With DFT (PBEsol), we obtain for Mn₂Pd₃Ni (C2/m, monoclinic) an atomic volume of 13.7 Å³/atom.
With MACE-MPA-0 (machine-learned potential), we obtain for ScCo₂Ga (Cmcm, orthorhombic) (remark: doubtful: it relaxed to a cell whose proportions differ from the given one's by over 8%) an atomic volume of 14.2 Å³/atom.
Calculations on CuZrF₆ (P-31c, trigonal) with DFT (PBEsol) yield an electronic density of states near the Fermi level (within about 0.4 eV) of 0.331 states/eV per atom, an electron spin polarization in an energy window around E_F of -99.61 % and a maximum site-projected spin moment of 0.767 μB.
With DFT (PBEsol), we obtain for MgHgSi2P4 (I-4) a CBM effective mass of 0.27 m_0.